Calculated properties

A Ga atom (bonded to 4 O; 3.12 Å from the defect) at an O vacancy holding two H (charge 0; as two H on metals; the missing O was bonded to 1 In, 1 Ga and 1 Zn; nearest metals Ga at 1.9 Å, Zn at 2.3 Å, In at 2.5 Å, Ga at 2.8 Å and Ga at 3.1 Å) in amorphous InGaZnO4 was studied in DFT-r2SCAN (remark: such values missed their lab check; a learned potential made the glass; includes a lasting rearrangement of the glass), where its quadrupole interaction constant C_Q of the ⁷¹Ga nucleus equals 16.8 MHz and its quadrupolar asymmetry equals 0.57.